Calculated properties

Task: estimate the r²SCAN result for Cr2Na2O7(011) (space group P-1) (terminated by a half layer of O over O, Cr, a half layer of O and Na2CrO3, from the bulk band edges).
Answer: electron affinity (EA) 5.3 eV